Computed values

formula & system & method & remark & result \\
\hline
vapor-phase ligand metathesis of SiH2I2 with Al(C2H5)3 giving SiH2ICH2CH3 and Al(C2H5)2I & - & PBE0-D3(BJ)//ωB97X-D3(BJ) & not checked against measurements & ΔH of reaction at 298 K -103.0 kJ mol⁻¹ \\
gas-phase insertion MoH2(EtCp)2 + SiF2 → MoH(SiHF2)(EtCp)2 & - & r2SCAN-D4//ωB97X-D3(BJ) & the same calculation in ωB97M-V missed its lab check on transition metals' reaction enthalpies & ΔH of reaction at 298 K -212.2 kJ mol⁻¹ \\
ligand-exchange channel of the gas-phase IrH(CO)4 + SiH3N(CH3)2 reaction leading to Ir(N(CH3)2)(CO)4 + SiH4 & - & r2SCAN-D4//ωB97X-D3(BJ) & not checked against measurements & ΔH of reaction at 298 K 137.6 kJ mol⁻¹ \\
gas-phase protolysis TiCpCl3 + HCl → TiCl4 + CpH & - & PW6B95-D3(BJ)//ωB97X-D3(BJ) & the same calculation in ωB97M-V missed its lab check on transition metals' reaction enthalpies & ΔH of reaction at 298 K 38.4 kJ mol⁻¹ \\
gas-phase reaction NiCp(NO) → NiCp + NO & - & CCSD(T)//PBE0-D3(BJ) & not checked against measurements; the program warned about an electronic state & molar reaction enthalpy at 298 K 337.1 kJ mol⁻¹ \\
the gas-phase protolysis NiCl2 + CH3C(O)OH → Ni(CH3C(O)O)Cl + HCl & - & r2SCAN-D4//ωB97X-D3(BJ) & the same calculation in ωB97M-V missed its lab check on transition metals' reaction enthalpies & ΔH of reaction at 298 K -2.5 kJ mol⁻¹ \\
addition MoOCl4(g) + HBr(g) → Mo(OH)BrCl4(g) & - & PW6B95-D3(BJ)//ωB97X-D3(BJ) & not checked against measurements & ΔH of reaction at 298 K 61.9 kJ mol⁻¹ \\
the gas-phase abstraction Pt(MeCp)(CH3)3 + O → Pt(MeCp)(CH2)(CH3)2 + OH & - & ωB97M-V//ωB97X-D3(BJ) & this method missed its lab check on transition metals' reaction enthalpies & ΔH of reaction at 298 K -12.4 kJ mol⁻¹; reaction Gibbs free energy (T = 100 °C, p = 1 bar) -22.9 kJ mol⁻¹; reaction Gibbs free energy (T = 200 °C, p = 1 bar) -26.3 kJ mol⁻¹; reaction Gibbs free energy (T = 300 °C, p = 1 bar) -29.8 kJ mol⁻¹; reaction Gibbs free energy (T = 400 °C, p = 1 bar) -33.4 kJ mol⁻¹ \\
the gas-phase protolysis HfI4 + PH3 → Hf(PH2)I3 + HI & - & PBE0-D3(BJ)//ωB97X-D3(BJ) & the same calculation in ωB97M-V missed its lab check on transition metals' reaction enthalpies & ΔH of reaction at 298 K 126.1 kJ mol⁻¹ \\
gas-phase reaction of copper N,N'-dimethylacetamidinate, Cu(Me-amd), with CH3 to form Cu(CH3NC(CH3)NCH2) and CH4 & Me-amd: N,N'-dimethylacetamidinate & PBE0-D3(BJ)//ωB97X-D3(BJ) & the same calculation in ωB97M-V missed its lab check on transition metals' reaction enthalpies & ΔH of reaction at 298 K -114.8 kJ mol⁻¹ \\
vapor-phase ligand metathesis of BH2Br with SiH4 giving BH3 and SiH3Br & - & r2SCAN-D4//ωB97X-D3(BJ) & not checked against measurements & ΔH of reaction at 298 K 9.3 kJ mol⁻¹ \\
gas-phase ligand exchange Sc(MeCp)3 + AlCl3 → Sc(MeCp)2Cl + Al(MeCp)Cl2 & - & r2SCAN-D4//ωB97X-D3(BJ) & not checked against measurements & ΔH of reaction at 298 K -57.9 kJ mol⁻¹ \\
gas-phase ligand exchange Mo(CH2CHCH2)Cp(CO)2 + SiH2I2 → MoCpI(CO)2 + SiH2ICH2CHCH2 & - & r2SCAN-D4//ωB97X-D3(BJ) & not checked against measurements & ΔH of reaction at 298 K 69.5 kJ mol⁻¹ \\
reaction of WCl2F3 with HF to form WClF4 and HCl in the gas phase & - & r2SCAN-D4//ωB97X-D3(BJ) & the same calculation in ωB97M-V missed its lab check on transition metals' reaction enthalpies; strong spin-orbit coupling is left out & ΔH of reaction at 298 K -9.1 kJ mol⁻¹ \\
gas-phase silyl group transfer between Nb(CH3)3Cl2 and Si2H6 producing Nb(SiH3)(CH3)2Cl2 and SiH3CH3 & - & ωB97M-V//ωB97X-D3(BJ) & not checked against measurements & ΔH of reaction at 298 K -21.0 kJ mol⁻¹; reaction Gibbs free energy (T = 100 °C, p = 1 bar) -18.2 kJ mol⁻¹; reaction Gibbs free energy (T = 200 °C, p = 1 bar) -18.1 kJ mol⁻¹; reaction Gibbs free energy (T = 300 °C, p = 1 bar) -18.0 kJ mol⁻¹; reaction Gibbs free energy (T = 400 °C, p = 1 bar) -18.0 kJ mol⁻¹ \\
gas-phase protolytic ligand exchange between SnCl4 and (CH3)2NNH2 forming Sn(CH3N(CH3)NH)Cl3 and HCl & - & PW6B95-D3(BJ)//ωB97X-D3(BJ) & - & ΔH of reaction at 298 K 61.6 kJ mol⁻¹ \\
reaction of SiCl3OCH3 with CH3OH to form SiCl2(OCH3)2 and HCl in the gas phase & - & PW6B95-D3(BJ)//ωB97X-D3(BJ) & - & ΔH of reaction at 298 K -25.3 kJ mol⁻¹ \\
reaction of MoO2Br2 with CH3CH2OH to form MoO2(CH3CH2O)Br and HBr in the gas phase & - & PW6B95-D3(BJ)//ωB97X-D3(BJ) & the same calculation in ωB97M-V missed its lab check on transition metals' reaction enthalpies & ΔH of reaction at 298 K 7.6 kJ mol⁻¹ \\
the gas-phase ligand exchange Al(C2H5)2(CH3) + Zn(C2H5)2 → Al(C2H5)3 + Zn(C2H5)(CH3) & - & PBE0-D3(BJ)//ωB97X-D3(BJ) & not checked against measurements & ΔH of reaction at 298 K -2.5 kJ mol⁻¹ \\
reaction of SiF4 with HN(CH3)2 to form SiF3N(CH3)2 and HF in the gas phase & - & ωB97M-V//ωB97X-D3(BJ) & - & ΔH of reaction at 298 K 62.5 kJ mol⁻¹; reaction Gibbs free energy (T = 100 °C, p = 1 bar) 65.3 kJ mol⁻¹; reaction Gibbs free energy (T = 200 °C, p = 1 bar) 66.2 kJ mol⁻¹; reaction Gibbs free energy (T = 300 °C, p = 1 bar) 67.0 kJ mol⁻¹; reaction Gibbs free energy (T = 400 °C, p = 1 bar) 67.7 kJ mol⁻¹ \\
the gas-phase oxidative addition Co(CO)3 + HBr → CoHBr(CO)3 & - & CCSD(T)//ωB97X-D3(BJ) & the same calculation in ωB97M-V missed its lab check on transition metals' reaction enthalpies; a large T1 diagnostic; the path may end in a higher isomer of the product & ΔH of reaction at 298 K -102.3 kJ mol⁻¹ \\
gas-phase silylation MnCp2 + SiH4 → Mn(SiH3)Cp + CpH & - & PBE0-D3(BJ)//ωB97X-D3(BJ) & not checked against measurements; a ground state's spin is unsure & ΔH of reaction at 298 K 87.5 kJ mol⁻¹ \\
oxidative addition reaction Pt(CH3)2(CO)2 + Cl2 → Pt(CH3)2Cl2(CO)2 in the gas phase & - & r2SCAN-D4//ωB97X-D3(BJ) & the same calculation in ωB97M-V missed its lab check on transition metals' reaction enthalpies & ΔH of reaction at 298 K -152.6 kJ mol⁻¹ \\
gas-phase reaction of copper N,N'-dimethylacetamidinate, Cu(Me-amd), with CH3 to form Cu(CH3NC(CH2)NCH3) and CH4 & Me-amd: N,N'-dimethylacetamidinate & r2SCAN-D4//ωB97X-D3(BJ) & the same calculation in ωB97M-V missed its lab check on transition metals' reaction enthalpies & ΔH of reaction at 298 K -41.8 kJ mol⁻¹ \\